DFT results

orthorhombic YBiO2Se (Cmcm)
functional: HSE06 hybrid DFT
lattice constant a: 5.441 Å
unit-cell edge length b: 12.08 Å
c: 5.435 Å
density ρ: 7.603 g/cm3
mean distance to the closest neighbouring atom: 2.458 Å
minimum first-shell distance around O: 2.252 Å

tetragonal InBPSb (P-4m2)
functional: r2SCAN meta-GGA
remark: doubtful
density of electronic states g(E) within roughly 0.2 eV on either side of the Fermi level: 0.270 states/eV per atom

orthorhombic Sc8AsP5Te2 (Immm)
functional: HSEsol
theoretical energy gap: 0.0 eV

Ti4GaC3 MAX phase, under biaxial strain of +1% in the (0001) plane
functional: r2SCAN meta-GGA
(0001) out-of-plane strain: -0.487 %

rhombohedral Be3CdHg3S7 (R3m), +0.5% [0001] uniaxial strain
functional: DFT (PBEsol)
V/N: 20 Å3/atom

tetragonal UAsSe (P4/nmm)
functional: MACE-MPA-0 (machine-learned potential)
G_Hill: 49.65 GPa
E_VRH: 124.0 GPa
elastic tensor component C11: 150.0 GPa
elastic tensor component C12: 83.85 GPa
elastic tensor component C13: 45.74 GPa
elastic tensor component C33: 111.4 GPa

KBaP (F-43m), -2.4% biaxial strain in the (110) plane
functional: AK13
remark: doubtful
direction-averaged hole mass mh (harmonic mean): 1.829 m_0

hexagonal ordered InTe0.5Se0.5 (P-6m2)
functional: r2SCAN+D3(BJ)
density ρ: 5.532 g/cm3
mean distance to the closest neighbouring atom: 2.738 Å
lattice constant a: 4.177 Å
c: 17.33 Å
average distance from the In site to its 4 nearest neighbors: 2.757 Å